Compound	Symmetry	Case	Theory	Result
SrGeV2O8	#15	free carriers (electrons)	HSE06+SOC	absolute Seebeck coefficient S(T = 900 K) at doping level N = 1e+18 cm⁻³ -802 μV/K; absolute Seebeck coefficient S(T = 900 K) at doping level N = 1e+19 cm⁻³ -603 μV/K; absolute Seebeck coefficient S(T = 900 K) at doping level N = 1e+20 cm⁻³ -404 μV/K; absolute Seebeck coefficient S(T = 900 K) at doping level N = 1e+21 cm⁻³ -202 μV/K
CaNbO3	#62	T = 300 K	DFT-r2SCAN	median mean free path of heat carriers 23 nm; median group velocity of heat-carrying phonons 3.6 km s⁻¹; κ-weighted median phonon relaxation time 5.5 ps